First-principles data

Compound; Symmetry; Case; experiment; Theory; Result
LiO8; F222; -; -; DFT-PBEsol; "density ρ 2.445 g cm⁻³; average distance from each atom to its closest neighbor 1.325 Å; lattice parameter along the a axis 6.073 Å; lattice parameter b 7.569 Å; cell length c 7.974 Å; mean bond length between the Li site and its 8 nearest neighbours 2.233 Å"
Mg2KInS4; I-42m; -; -; DFT-r2SCAN; "density ρ 2.726 g cm⁻³; average distance from each atom to its closest neighbor 2.537 Å; lattice parameter along the a axis 6.531 Å; cell length c 9.447 Å; mean bond length between the K site and its 4 nearest neighbours 3.014 Å"
Cd6SSe5; C2/m; -; -; DFT-PBEsol; "density ρ 6.979 g cm⁻³; average distance from each atom to its closest neighbor 2.758 Å; lattice parameter along the a axis 6.852 Å; lattice parameter b 11.86 Å; cell length c 6.844 Å; lattice angle β of the conventional cell 109.6 deg"
B1 calcium monotelluride; -; under an applied pressure of 1.5 GPa; CaTe (B1, Fm-3m) at ambient pressure: density 4.33 g/cm³; DFT-r2SCAN; "density ρ 4.440 g cm⁻³; average distance from each atom to its closest neighbor 3.153 Å; shortest interatomic distance involving Ca 3.153 Å"
HfNbFe; Imma; -; -; DFT-r2SCAN; "density ρ 10.94 g cm⁻³; average distance from each atom to its closest neighbor 2.624 Å; lattice parameter along the a axis 5.357 Å; lattice parameter b 5.498 Å; cell length c 6.744 Å; mean bond length between the Hf site and its 16 nearest neighbours 3.093 Å"
wurtzite mercury(II) selenide; -; -; HgSe (tiemannite, F-43m): density 8.266 g/cm³; DFT-r2SCAN; "density ρ 7.845 g cm⁻³; average distance from each atom to its closest neighbor 2.676 Å; lattice parameter along the a axis 4.372 Å; cell length c 7.151 Å; average distance from Hg to its 4 nearest neighbors 2.679 Å"
Ca2HfNbSb4; P2/m; -; -; DFT-r2SCAN; "density ρ 6.429 g cm⁻³; average distance from each atom to its closest neighbor 2.942 Å; lattice parameter along the a axis 7.144 Å; lattice parameter b 4.107 Å; cell length c 7.752 Å; lattice angle β of the conventional cell 107.8 deg"
Hf4TaNbC6; C2/m; -; -; DFT-r2SCAN; "density ρ 12.22 g cm⁻³; average distance from each atom to its closest neighbor 2.276 Å; lattice parameter along the a axis 16.84 Å; lattice parameter b 3.236 Å; cell length c 5.606 Å; lattice angle β of the conventional cell 109.4 deg"